DFT results

With DFT-HSE06, we obtain for a regular silicon-silicon bond near the interface of SiO₂ on Si₀.₇₅Ge₀.₂₅(001) biaxially strained to match silicon (Si₀.₇₅Ge₀.₂₅ side of interface 1, d = 1.5 Å) (remark: one site in one model; one charge is only metastable; this method missed its lab check) an energy of the +2/0 transition level relative to the valence-band edge of Si₀.₇₅Ge₀.₂₅ of -0.84 eV.